Simulation summary

Al₂Au₇Mg (110) in No. 139, 6.4 Å slab by HSE -> calculated band gap E_g 0.00 eV
AlBAs₂ (11-20) in No. 160, 7.3 Å slab by optB88-vdW (remark: doubtful: it includes the strain energy of another functional's geometry) -> surface formation energy 0.71 J m⁻²